{"formula": "Hf5Si8Zr3", "sg": "C2, No. 5", "xc": "r2SCAN", "remark": "doubtful: it includes the strain energy of another functional's geometry", "energy of mixing from ZrSi and HfSi in the Cmcm structure [meV/atom]": 1.462}